DFT results

| Crystal | Symmetry | Case | Functional | Bulk modulus [GPa] |
|---|---|---|---|---|
| ZrAgCu | I4mm | - | PBEsol | 135 |
| Hg$_2$Mg$_3$S$_2$Te$_3$ | Imm2, no. 44 | - | PBEsol | 44 |
| SrCd2O3 | Immm | - | PBEsol | 105 |
| MgScB$_4$ | Pmmm, no. 47 | superlattice with 1/1 periodicity | PBEsol | 176 |
| Ca$_2$AsPS$_6$ | R3, no. 146 | - | PET-OMAD-S+D3(BJ) (machine-learned potential) | 31 |
| ZrRuRhGa | F-43m, no. 216 | - | BEEF-vdW | 183 |
| KNa$_2$MgH$_5$ | Immm, no. 71 | - | PBEsol | 27 |
| HgZn$_4$Se$_4$Te | Imm2, no. 44 | - | PET-OMAD-S+D3(BJ) (machine-learned potential) | 62 |
| IrPt3Si8 | Pm-3m | - | PBEsol | 180 |
| Ti3RuAl2 | P4/mmm | - | PBEsol | 133 |
| Ti$_3$Pd$_3$GeSi$_2$ | P-62m, no. 189 | - | PET-OMat-S (machine-learned potential) | 155 |
| LaPdGaAl$_2$ | Imm2, no. 44 | - | PBEsol | 92 |
| Ca$_4$B$_2$O$_6$BrCl | P3m1, no. 156 | - | MACE-MPA-0+D3(BJ) (machine-learned potential) | 61 |
| CaCu$_2$Sn$_2$ | C2/m, no. 12 | - | PET-MAD-S 1.6 (machine-learned potential) | 65 |
| MgCd$_2$ZnTe$_4$ | Amm2, no. 38 | - | PET-OMat-S (machine-learned potential) | 36 |
| Ba$_4$N$_2$FI | R-3m, no. 166 | - | PBEsol | 46 |
| RbMgBi | P4/nmm, no. 129 | - | PET-OMat-S (machine-learned potential) | 17 |
| LiNbOsGe | F-43m, no. 216 | - | MACE-MPA-0+D3(BJ) (machine-learned potential) | 244 |
| Mg$_2$ScNi$_3$ | P4/mmm, no. 123 | - | SG4 | 100 |
| Cu$_2$MgGeSe$_4$ | I-4, no. 82 | - | PBEsol | 64 |
| La$_2$ZnPdO$_6$ | R-3, no. 148 | - | PBEsol | 166 |
| Ba$_2$Bi$_2$O$_2$S$_3$ | C2/m, no. 12 | - | MACE-MPA-0 (machine-learned potential) | 38 |
| Cu2AgZn | P4/mmm | - | PET-OMat-S (machine-learned potential) | 111 |
| Na$_2$LiSbS$_4$ | P-42m, no. 111 | - | PET-OMat-S (machine-learned potential) | 8 |